transition-state theory on ωB97M-V//r2SCAN+rVV10 run on amorphous Si3N4 with 4.3 NH2 and 4.3 NH per nm², reaction N-H* + HfCl4 → N-HfCl3* + HCl at a full inhibitor layer of acetic acid (bound by AcOH + NH2* → C2H3O2* + NH3; 4.3 per nm²), less one molecule per cell,, 1.16 nm² cell, gas at 10 Pa (remark: not checked against measurements; its edge-sharing tetrahedra may be unusually reactive; one patch of a glass that a learned potential made; the slab has a lower form; with estimated vibrations) finished: base-10 logarithm of the per-site net rate in s⁻¹ at 150 °C, assuming no competing reactions = -6.3, base-10 logarithm of the per-site net rate in s⁻¹ at 250 °C, assuming no competing reactions = -2.6, base-10 logarithm of the per-site net rate in s⁻¹ at 350 °C, assuming no competing reactions = 0.0
transition-state theory on optB88-vdW//r2SCAN+rVV10 run on hydrogen-passivated Si0.5Ge0.5(100)-(2×1) surface with a single H on every dimer atom, reaction Ge-H* + AsH3 → Ge-AsH2* + H2, 1.22 nm² supercell, gas pressure 10 Pa (remark: r2SCAN+rVV10 missed its lab check on sticking probabilities; one random arrangement of the alloy; with estimated vibrations) finished: base-10 logarithm of the per-site net rate in s⁻¹ at 150 °C, assuming no competing reactions = -15.2, base-10 logarithm of the per-site net rate in s⁻¹ at 250 °C, assuming no competing reactions = -12.0, base-10 logarithm of the per-site net rate in s⁻¹ at 350 °C, assuming no competing reactions = -9.7, base-10 logarithm of the per-site net rate in s⁻¹ at 450 °C, assuming no competing reactions = -8.1
transition-state theory on rev-vdW-DF2//r2SCAN+rVV10 run on methyl-terminated amorphous SiO2 with residual OH (2.8 Si-CH3 and 1.4 OH per nm²), a model of SiOCH, reaction [CH2O3S]H* + RuO4 → [CH2O3S]ORuO2(OH)* at a full inhibitor layer of methanesulfonic acid (bound by MeSO3H + OH* → CH3SO3* + H2O; 0.7 per nm²), 1.45 nm² supercell, gas pressure 10 Pa (remark: not checked against measurements; an unconfirmed saddle; one patch of a glass that a learned potential made; the slab may have a lower form; with estimated vibrations) finished: base-10 logarithm of the per-site net rate in s⁻¹ at 150 °C, assuming no competing reactions = -13.1, base-10 logarithm of the per-site net rate in s⁻¹ at 250 °C, assuming no competing reactions = -10.6, base-10 logarithm of the per-site net rate in s⁻¹ at 350 °C, assuming no competing reactions = -9.3
transition-state theory on rev-vdW-DF2//r2SCAN+rVV10 run on bare Mo(110), reaction Hf(MeCp)2Me(OMe) → Hf(MeCp)2Me* + OMe* (Hf(MeCp)2Me(OMe) = methoxo(methyl)bis(methylcyclopentadienyl)hafnium), 1.12 nm² cell, gas at 10 Pa (remark: this method missed its lab check on sticking probabilities; a higher saddle may lie on the way; crowded by its periodic images; other bonds change too; the adsorbed molecule has a nearly broken bond; the product can fall back, so it assumes a further step that takes 1 s) finished: base-10 logarithm of the per-site net rate in s⁻¹ at 150 °C, assuming no competing reactions = 3.6, base-10 logarithm of the per-site net rate in s⁻¹ at 250 °C, assuming no competing reactions = 3.2, base-10 logarithm of the per-site net rate in s⁻¹ at 350 °C, assuming no competing reactions = 2.9, base-10 logarithm of the per-site net rate in s⁻¹ at 450 °C, assuming no competing reactions = 2.6
transition-state theory on rev-vdW-DF2//r2SCAN+rVV10 run on clean TiN(100), reaction [C2H5S]* + Ru(tmm)(CO)3 → [C2H5S]Ru(tmm)(CO)2* + CO (Ru(tmm)(CO)3 = tricarbonyl(trimethylenemethane)ruthenium) at a full inhibitor layer of ethanethiol (bound by EtSH → C2H5S* + ½ H2; 5.0 per nm²), 1.78 nm² supercell, gas pressure 10 Pa (remark: not checked against measurements; an unconfirmed saddle; its electronic state is in doubt; other bonds change too; with estimated vibrations) finished: base-10 logarithm of the per-site net rate in s⁻¹ at 150 °C, assuming no competing reactions = -24.7, base-10 logarithm of the per-site net rate in s⁻¹ at 250 °C, assuming no competing reactions = -20.5, base-10 logarithm of the per-site net rate in s⁻¹ at 350 °C, assuming no competing reactions = -17.5
transition-state theory on r2SCAN+rVV10 run on amorphous Al2O3 with 7.2 OH/nm², reaction O-H* + WCl5 → O-WCl4* + HCl at a full inhibitor layer of acetylacetone (enol) (bound by Hacac + OH* → C5H7O2* + H2O; 3.6 per nm²), 1.11 nm² supercell, gas pressure 10 Pa (remark: not checked against measurements; a surface atom is drawn up, over an unknown barrier; an unconfirmed saddle; one patch of a glass that a learned potential made; the slab has a lower form; with estimated vibrations) finished: base-10 logarithm of the per-site net rate in s⁻¹ at 250 °C, assuming no competing reactions = -9.8, base-10 logarithm of the per-site net rate in s⁻¹ at 400 °C, assuming no competing reactions = -7.8, base-10 logarithm of the per-site net rate in s⁻¹ at 550 °C, assuming no competing reactions = -6.5
transition-state theory on rev-vdW-DF2//r2SCAN+rVV10 run on clean tungsten (110) surface, reaction [C8H18O3P]H* + HfCp(NMe2)3 → [C8H18O3P]Hf(C5H5)(NMe2)2* + HNMe2 (HfCp(NMe2)3 = (cyclopentadienyl)tris(dimethylamido)hafnium) at a full inhibitor layer of octylphosphonic acid (bound by OctPO3H2 → PC8H18O3* + ½ H2; 5.4 per nm²), 1.48 nm² supercell, gas pressure 10 Pa (remark: not checked against measurements; from a constrained structure, not a true saddle; the final products' energy is unknown; with estimated vibrations) finished: base-10 logarithm of the per-site net rate in s⁻¹ at 150 °C, assuming no competing reactions = -120.2, base-10 logarithm of the per-site net rate in s⁻¹ at 250 °C, assuming no competing reactions = -98.6, base-10 logarithm of the per-site net rate in s⁻¹ at 350 °C, assuming no competing reactions = -83.9
transition-state theory on r2SCAN+rVV10 run on pristine Si–Co–Si trilayer-terminated CoSi2(111), reaction BuSH → SBu* + H* (by S-H scission; BuSH = butanethiol), 1.10 nm² supercell, gas pressure 10 Pa (remark: this method missed its lab check on sticking probabilities; assumes that the H is carried off) finished: base-10 logarithm of the per-site net rate in s⁻¹ at 150 °C, assuming no competing reactions = 4.4, base-10 logarithm of the per-site net rate in s⁻¹ at 250 °C, assuming no competing reactions = 4.4, base-10 logarithm of the per-site net rate in s⁻¹ at 350 °C, assuming no competing reactions = 4.3, base-10 logarithm of the per-site net rate in s⁻¹ at 450 °C, assuming no competing reactions = 4.3
transition-state theory on rev-vdW-DF2//r2SCAN+rVV10 run on a-MoO3 with 4.1 OH/nm² (Mo native oxide model), reaction hexyne → C6H10* (in which its C bonds to the surface's O; hexyne = 3-hexyne), 1.46 nm² supercell, gas pressure 10 Pa (remark: this method missed its lab check on sticking probabilities; one patch of a glass that a learned potential made; the path was followed in a higher electronic state; with estimated vibrations) finished: base-10 logarithm of the per-site net rate in s⁻¹ at 150 °C, assuming no competing reactions = -6.8, base-10 logarithm of the per-site net rate in s⁻¹ at 250 °C, assuming no competing reactions = -5.7, base-10 logarithm of the per-site net rate in s⁻¹ at 350 °C, assuming no competing reactions = -4.9, base-10 logarithm of the per-site net rate in s⁻¹ at 450 °C, assuming no competing reactions = -4.6
transition-state theory on HSE06-D3(BJ)//r2SCAN+rVV10 run on amorphous WO3 with 4.1 OH/nm² (model of the native oxide on W), reaction O-H* + MoO2Cl2 → O-MoO2Cl* + HCl at a full inhibitor layer of (dimethylamino)trimethylsilane (bound by SiMe3(NMe2) + H* → SiC3H9* + C2H7N; 2.7 per nm²), less one molecule per cell,, 1.46 nm² supercell, gas pressure 10 Pa (remark: not checked against measurements; one patch of a glass that a learned potential made; with estimated vibrations) finished: base-10 logarithm of the per-site net rate in s⁻¹ at 250 °C, assuming no competing reactions = -7.6, base-10 logarithm of the per-site net rate in s⁻¹ at 400 °C, assuming no competing reactions = -6.1, base-10 logarithm of the per-site net rate in s⁻¹ at 550 °C, assuming no competing reactions = -5.2
transition-state theory on rev-vdW-DF2//r2SCAN+rVV10 run on amorphous TiO2 (4.1 OH per nm²) that has undergone O-H* + MoOF4 → O-MoOF3* + HF, reaction MoOF3* + H2 → MoHF3(OH)*, 1.46 nm² supercell, gas pressure 10 Pa (remark: not checked against measurements; one patch of a glass that a learned potential made; the product can fall back, so it assumes a further step that takes 1 s; the reference surface relaxed to a lower form; with estimated vibrations) finished: base-10 logarithm of the per-site net rate in s⁻¹ at 150 °C, assuming no competing reactions = -23.2, base-10 logarithm of the per-site net rate in s⁻¹ at 250 °C, assuming no competing reactions = -21.0, base-10 logarithm of the per-site net rate in s⁻¹ at 350 °C, assuming no competing reactions = -19.5, base-10 logarithm of the per-site net rate in s⁻¹ at 450 °C, assuming no competing reactions = -18.4
transition-state theory on r2SCAN+rVV10 run on bare Cu(111), reaction [C4H9S]* + Hf(OtBu)4 → OtBu* + [C4H9S]Hf(OtBu)3* (Hf(OtBu)4 = tetrakis(tert-butoxo)hafnium) at a full inhibitor layer of butanethiol (bound by BuSH → C4H9S* + ½ H2; 6.1 per nm²), less one molecule per cell,, 1.48 nm² cell, gas at 10 Pa (remark: not checked against measurements; a higher saddle may lie on the way; a product has no bond to the surface, and might desorb; a surface atom is drawn up, over an unknown barrier; an inhibitor lifts off the surface, over an unknown barrier; an unconfirmed saddle; the product can fall back, so it assumes a further step that takes 1 s; the separated products may be too high; with estimated vibrations) finished: base-10 logarithm of the per-site net rate in s⁻¹ at 150 °C, assuming no competing reactions = -44.8, base-10 logarithm of the per-site net rate in s⁻¹ at 250 °C, assuming no competing reactions = -39.8, base-10 logarithm of the per-site net rate in s⁻¹ at 350 °C, assuming no competing reactions = -36.4
transition-state theory on optB88-vdW//r2SCAN+rVV10 run on clean ruthenium (0001) surface, reaction [C5H7O2]* + Ru(chd)(CO)3 → [C5H7O2]Ru(chd)(CO)2* + CO (Ru(chd)(CO)3 = tricarbonyl(1,3-cyclohexadiene)ruthenium) at a full inhibitor layer of acetylacetone (enol) (bound by Hacac → C5H7O2* + ½ H2; 2.5 per nm²), less one molecule per cell,, 1.57 nm² supercell, gas pressure 10 Pa (remark: not checked against measurements; an unconfirmed saddle; the product can fall back, so it assumes a further step that takes 1 s; with estimated vibrations) finished: base-10 logarithm of the per-site net rate in s⁻¹ at 150 °C, assuming no competing reactions = -15.5, base-10 logarithm of the per-site net rate in s⁻¹ at 250 °C, assuming no competing reactions = -12.1, base-10 logarithm of the per-site net rate in s⁻¹ at 350 °C, assuming no competing reactions = -7.6
transition-state theory on optB88-vdW//r2SCAN+rVV10 run on 2×1-reconstructed Si(100) with both atoms of each dimer terminated by one H apiece, reaction RuCpEt(CO)2 → Ru(C5H5)Et(CO)* + CO (RuCpEt(CO)2 = dicarbonyl(cyclopentadienyl)(ethyl)ruthenium), 1.18 nm² supercell, gas pressure 10 Pa (remark: r2SCAN+rVV10 missed its lab check on sticking probabilities; a lower path may exist; with estimated vibrations) finished: base-10 logarithm of the per-site net rate in s⁻¹ at 150 °C, assuming no competing reactions = -18.7, base-10 logarithm of the per-site net rate in s⁻¹ at 250 °C, assuming no competing reactions = -15.2, base-10 logarithm of the per-site net rate in s⁻¹ at 350 °C, assuming no competing reactions = -12.8, base-10 logarithm of the per-site net rate in s⁻¹ at 450 °C, assuming no competing reactions = -11.0
transition-state theory on r2SCAN+rVV10 run on wurtzite CoO(0001) with 5.7 bridging OH per nm² (a model of cobalt's native oxide), reaction [C5H7O2]* + Ru(EtCp)2 → EtCp* + [C5H7O2]Ru(EtCp)* (Ru(EtCp)2 = bis(ethylcyclopentadienyl)ruthenium) at a full inhibitor layer of acetylacetone (enol) (bound by Hacac + OH* → C5H7O2* + H2O; 2.8 per nm²), 1.40 nm² cell, gas at 10 Pa (remark: not checked against measurements; a structure isn't fully relaxed; from a constrained structure, not a true saddle; the final products' energy is unknown; with estimated vibrations) finished: base-10 logarithm of the per-site net rate in s⁻¹ at 150 °C, assuming no competing reactions = -70.0, base-10 logarithm of the per-site net rate in s⁻¹ at 250 °C, assuming no competing reactions = -56.8, base-10 logarithm of the per-site net rate in s⁻¹ at 350 °C, assuming no competing reactions = -47.8
transition-state theory on HSE06-D3(BJ)//r2SCAN+rVV10 run on model native oxide of Cu: Cu2O(100), bridging OH coverage 5.6 per nm², reaction Ru(tmm)(CO)3 → Ru(tmm)(CO)2* + CO (Ru(tmm)(CO)3 = tricarbonyl(trimethylenemethane)ruthenium) at a full inhibitor layer of butylphosphonic acid (bound by BuPO3H2 + OH* → PC4H10O3* + H2O; 5.6 per nm²), less one molecule per cell,, 1.43 nm² supercell, gas pressure 10 Pa (remark: not checked against measurements; a structure isn't fully relaxed; a surface atom is drawn up, over an unknown barrier; from a constrained structure, not a true saddle; the final products' energy is unknown; the reference layer relaxed to a lower form; with estimated vibrations) finished: base-10 logarithm of the per-site net rate in s⁻¹ at 150 °C, assuming no competing reactions = -45.3, base-10 logarithm of the per-site net rate in s⁻¹ at 250 °C, assuming no competing reactions = -36.9, base-10 logarithm of the per-site net rate in s⁻¹ at 350 °C, assuming no competing reactions = -31.1